CaZrO3, (010) film, about 10 Å thick (on the ordered crystal's own axes), with Sr for the outermost Ca / HSE / electron affinity: 1.0 eV
ZrRhAs [No. 216], (110) face, 8.5-Å-thick slab / HSE / electron affinity: 3.5 eV
BaN3Cl [No. 11], (010) face, 6.7-Å-thick slab / PBEsol+D3 / electron affinity: 1.3 eV
GaAlSe3 [No. 36], isolated sheet, 2 ML / r²SCAN+D3(BJ) / electron affinity: 4.0 eV
pyrite-type PbO2 [No. 205], (110) face, 5.7-Å-thick slab / r²SCAN / electron affinity: 6.5 eV
Al2Se5 [No. 12], isolated sheet, 4 ML / HSE06+D3 / electron affinity: 3.7 eV
Ga3AlPSb3 [P3m1], (11-20) surface, 10.5 Å film / LDA / electron affinity: 4.0 eV
MgCd2Zn3S6 [No. 157], (10-10) face, 17.6-Å-thick slab / MGGAC / electron affinity: 3.5 eV